Simulation summary

crystal & system & theory & remark & result \\
\hline
clean tungsten (110) surface & reaction [C8H18O3P]H* + HfCl4 → [C8H18O3P]HfCl3* + HCl at a full inhibitor layer of octylphosphonic acid (bound by OctPO3H2 → PC8H18O3* + ½ H2; 5.4 per nm²), surface cell area 1.48 nm² & r2SCAN+rVV10 & not checked against measurements; from a constrained structure, not a true saddle & E$_{TS}$ relative to the separated reactants 3.90 eV; surface reaction barrier starting from the adsorbed state 4.37 eV \\
amorphous SiO$_{2}$ with 4.1×10¹⁴ OH/cm² & reaction [C8H18O3P]* + Mo(CO)6 → [C8H18O3P]Mo(CO)5* + CO at a full inhibitor layer of octylphosphonic acid (bound by OctPO3H2 + OH* → PC8H18O3* + H2O; 4.1 per nm²), surface cell area 1.45 nm² & rev-vdW-DF2//r2SCAN+rVV10 & not checked against measurements; a higher saddle may lie on the way; one patch of a glass that a learned potential made; the slab has a lower form & E$_{TS}$ relative to the separated reactants 3.02 eV; surface reaction barrier starting from the adsorbed state 3.44 eV \\
bare Pt(111) & reaction Ru(acac)3 → Ru(acac)2* + acac* (Ru(acac)3 = tris(acetylacetonato)ruthenium), 1.67 nm² cell & r2SCAN+rVV10 & this method missed its lab check on barriers; a higher saddle may lie on the way; its electronic state is in doubt; the saddle may be that of another motion & E$_{TS}$ relative to the separated reactants -2.15 eV \\
bare W$_{2}$N(001) with the tetragonal β-Mo$_{2}$N structure & reaction Ru(EtCp)2 → C14H17Ru* + H* (by C-H scission, on the surface's metal atoms; Ru(EtCp)2 = bis(ethylcyclopentadienyl)ruthenium), surface cell area 1.46 nm² & r2SCAN+rVV10 & this method missed its lab check on barriers; crowded by its periodic images; the slab has a lower form & E$_{TS}$ relative to the separated reactants -4.22 eV \\
pristine (100) surface of TiN & reaction [C5H7O2]* + Mo(CO)6 → [C5H7O2]Mo(CO)5* + CO at a full inhibitor layer of acetylacetone (enol) (bound by Hacac → C5H7O2* + ½ H2; 3.4 per nm²), less one molecule per cell,, surface cell area 1.78 nm² & rev-vdW-DF2//r2SCAN+rVV10 & not checked against measurements; from a constrained structure, not a true saddle & E$_{TS}$ relative to the separated reactants 2.15 eV; surface reaction barrier starting from the adsorbed state 2.40 eV \\
clean ruthenium (0001) surface & reaction Ru(EtCp)2 → C14H17Ru* + H* (by C-H scission; Ru(EtCp)2 = bis(ethylcyclopentadienyl)ruthenium) at a full inhibitor layer of 1-octanethiol (bound by OctSH → C8H17S* + ½ H2; 5.7 per nm²), surface cell area 1.57 nm² & optB88-vdW//r2SCAN+rVV10 & not checked against measurements; from a constrained structure, not a true saddle; the inhibitors move aside, over an unknown barrier & E$_{TS}$ relative to the separated reactants 8.42 eV; surface reaction barrier starting from the adsorbed state 9.03 eV; TS energy on the inhibited surface relative to that on the uninhibited surface, each at its best site 10.09 eV \\
clean copper (111) surface & reaction Mo(PhEt)2 → MoC8H10* + C8H10* (Mo(PhEt)2 = bis(ethylbenzene)molybdenum), surface cell area 1.48 nm² & optB88-vdW//r2SCAN+rVV10 & r2SCAN+rVV10 missed its lab check on barriers; a structure isn't fully relaxed; the path was followed in a higher electronic state; the saddle may be that of another motion & E$_{TS}$ relative to the separated reactants 0.00 eV \\
amorphous HfO2 with 6.7 OH per nm² & reaction Hf(NMe2)4 → HfC8H24N4(H)* (in which the surface's O-H bond parts, with what it took from the surface in brackets; Hf(NMe2)4 = tetrakis(dimethylamido)hafnium) at a full inhibitor layer of 1-octanethiol (bound by OctSH + OH* → C8H17S* + H2O; 4.2 per nm²), 1.19 nm² cell & ωB97M-V//r2SCAN+rVV10 & not checked against measurements; from a constrained structure, not a true saddle; one patch of a glass that a learned potential made & E$_{TS}$ relative to the separated reactants 2.83 eV; surface reaction barrier starting from the adsorbed state 3.59 eV \\